First-principles data

* a regular C-C bond with added 2 H near the interface of SiO2 on the polar faces of 4H-SiC (model 4), 1.1 Å into the 4H-SiC from interface 1, the Si face, (0001), of 4H-SiC against SiO2: HISS (remark: one site in one model; not checked against measurements) Eb relative to 2 free H atoms (positive if bound), at fixed charge q = -1 4.58 eV